Calculated properties

one V atom on free-standing monolayer 1H-WS2 with O in place of one S of the upper face, where it lands from above by r²SCAN+rVV10 => Bader charge of V 1.18 e, μ_V (Hirshfeld) 2.61 μB, M_tot 3 μB, nearest-neighbour V–O distance 1.83 Å, nearest-neighbour V–S distance 2.41 Å, nearest-neighbour V–W distance 2.64 Å